Calculated properties

Compound	Symmetry	Case	Theory	Remark	Result
tetragonal Sc4Ru3Fe	I4/mmm	(100) surface plane, 4.5-Å-thick slab	DFT-PBEsol	doubtful	average DOS within approximately ±0.2 eV of the Fermi level 0.868 states/eV per atom; degree of spin polarisation around EF -30.55 %
tetragonal MgTiIrPt	I-4m2	-	DFT-HSE06	-	average DOS within approximately ±0.2 eV of the Fermi level 0.221 states/eV per atom; ⟨vF⟩ 8.093 10⁵ m/s
orthorhombic WRh3	Pmmn	(100) surface plane, 4.3-Å-thick slab	DFT-PBEsol	-	average DOS within approximately ±0.2 eV of the Fermi level 1.374 states/eV per atom
orthorhombic Ta3W2Mo	Cmmm	(010) surface plane, 20.3-Å-thick slab	DFT-HSE06	-	average DOS within approximately ±0.2 eV of the Fermi level 0.656 states/eV per atom
rhombohedral La3ZnN	R-3c	(11-20) surface plane, 7.0-Å-thick slab	DFT-PBEsol	-	average DOS within approximately ±0.2 eV of the Fermi level 0.995 states/eV per atom
monoclinic Hf3Ti2TaN6	C2/m	(010) surface plane, 14.0-Å-thick slab	r2SCAN+SOC	-	average DOS within approximately ±0.2 eV of the Fermi level 0.417 states/eV per atom
Mg4ZrAg5	P4/mmm	-	DFT (LDA)	-	average DOS within approximately ±0.2 eV of the Fermi level 0.470 states/eV per atom
rhombohedral LaYSeS	R3m	(11-20) surface plane, 16.1-Å-thick slab	mBEEF	-	average DOS within approximately ±0.2 eV of the Fermi level 0.602 states/eV per atom
trigonal Mg2YAs2	P-3m1	(0001) surface plane, 13.7-Å-thick slab	BEEF-vdW	-	average DOS within approximately ±0.2 eV of the Fermi level 0.482 states/eV per atom
tetragonal La3CoBi	I4/mcm	(100) surface plane, 7.4-Å-thick slab	DFT-HSE06	doubtful	average DOS within approximately ±0.2 eV of the Fermi level 0.525 states/eV per atom
orthorhombic Sc4O	Cmce	(110) surface plane, 11.2-Å-thick slab	DFT-HSE06	-	average DOS within approximately ±0.2 eV of the Fermi level 0.945 states/eV per atom
tetragonal YFe2BSi	I4mm	(100) surface plane, 7.4-Å-thick slab	DFT-r2SCAN	-	average DOS within approximately ±0.2 eV of the Fermi level 0.376 states/eV per atom; degree of spin polarisation around EF 43.94 %; largest on-site spin moment 2.605 Bohr magnetons
TaPd2	-	slab model of the (001) surface, thickness ≈ 12 Å, Pt substituted for the outermost Pd	DFT (LDA)	-	average DOS within approximately ±0.2 eV of the Fermi level 0.740 states/eV per atom
Pd5Se4	P21/c	(010) surface, 4.6 Å film	DFT-PBEsol	-	average DOS within approximately ±0.2 eV of the Fermi level 0.853 states/eV per atom
Ba4AgGe	C2/c	(001) surface, 12.3 Å film	r2SCAN+SOC	-	average DOS within approximately ±0.2 eV of the Fermi level 0.967 states/eV per atom
CoTeI	Pmmn	sheet, 3 layers	r2SCAN+rVV10	-	average DOS within approximately ±0.2 eV of the Fermi level 0.331 states/eV per atom
hexagonal Ca2Cu3Ga	P63/mmc	(10-10) surface plane, 13.8-Å-thick slab	DFT-PBEsol	-	average DOS within approximately ±0.2 eV of the Fermi level 0.472 states/eV per atom
tetragonal NiAu4	I4/m	(110) surface plane, 8.9-Å-thick slab	AM05	-	average DOS within approximately ±0.2 eV of the Fermi level 0.602 states/eV per atom
hexagonal ScNi2Sb	P63/mmc	-	DFT-PBEsol	doubtful: the average over energy may be far from the value at the Fermi level itself, and can even change the other way	average DOS within approximately ±0.2 eV of the Fermi level 0.656 states/eV per atom
half-Heusler ZrRuSb	-	-	DFT-HSE06	-	average DOS within approximately ±0.2 eV of the Fermi level 1.090 states/eV per atom; ⟨vF⟩ 3.441 10⁵ m/s
Co4PtNi	Pmm2	(110) surface, 8.2 Å film	DFT-PBEsol	-	average DOS within approximately ±0.2 eV of the Fermi level 1.091 states/eV per atom; degree of spin polarisation around EF -70.47 %; largest on-site spin moment 1.844 Bohr magnetons
trigonal GdAl2Si2	P-3m1	(11-20) surface plane, 8.3-Å-thick slab	DFT-HSE06	-	average DOS within approximately ±0.2 eV of the Fermi level 0.322 states/eV per atom; degree of spin polarisation around EF 18.69 %; largest on-site spin moment 7.274 Bohr magnetons
NdCuSi	P63/mmc	-	PBEsol+U+D3(BJ)	-	average DOS within approximately ±0.2 eV of the Fermi level 0.456 states/eV per atom; degree of spin polarisation around EF 43.63 %; largest on-site spin moment 3.014 Bohr magnetons
tetragonal ScNbGe	P4/nmm	-	r2SCAN+SOC	-	average DOS within approximately ±0.2 eV of the Fermi level 0.956 states/eV per atom